| formula | case | functional | remark | result |
|---|---|---|---|---|
| the aqueous oxidation of the Si-H bond of Si(OSiH3)3-H (a cluster model of silicon's native oxide) by peracetic acid with HF | 3 further explicit waters, etchant at 1 mol/L, its parts already together, multistep oxidation | ωB97M-V/C-PCM//B3LYP-D4 | this method missed its lab check; the change with temperature is unreliable | log10(k_Eyring/s⁻¹) per bond at 80 °C with 1 mol/L pre-associated etchant -7.0 |
| H2O2-mediated Al–O bond scission in the Al2O3 model cluster AlF2(H2O)-OAl(OH)2(H2O) in water without cleavage of the etchant's O–O bond | 3 further explicit waters, etchant at 1 mol/L, a path on which the metal first binds the new group | ωB97M-V/C-PCM//B3LYP-D4 | this method missed its lab check; the change with temperature is unreliable; the metal has fewer neighbors than in many solids, so may react far more easily than its film; the metal may hold too few waters; ωB97M-V's barriers on metals are below measured ones; forms with a further bridge, which can be much lower, were left out | log10 of the Eyring rate constant per bond (s⁻¹) at 80 °C and 1 M etchant 4.6 |